Simulation summary

HSE06 hybrid DFT run on amorphous Sb25Si7Se55.1Te12.9 (remark: a learned potential made the glass; the network and its density may be an artifact of the potential) finished: calculated gap without tail states = 1.948 eV
HSE06 hybrid DFT run on amorphous Sb23Si6Se71 (remark: a learned potential made the glass; the network and its density may be an artifact of the potential) finished: calculated gap without tail states = 2.165 eV